compound & space group & method & result \\
\hline
CsHgSb & P4/nmm & optB86b-vdW & density 6.82 g/cm³; energy above competing phases 61 meV/atom; states at Fermi level 0.33 per eV per atom \\
BaInGa3 & I-4m2, No. 119 & r²SCAN & density 6.33 g/cm³; energy above competing phases 18 meV/atom; cohesive energy 3.08 eV/atom; states at Fermi level 0.17 per eV per atom \\
NaEr2Hg6 & P6/mmm, No. 191 & PBEsol, at 300 K with vibrations & volume at 300 K with vibrations by PBEsol 23.09 Å³ per atom \\
Cs3Sb2I3Br6 & P3m1, No. 156 & r²SCAN+rVV10 & formation energy -1.24 eV per atom \\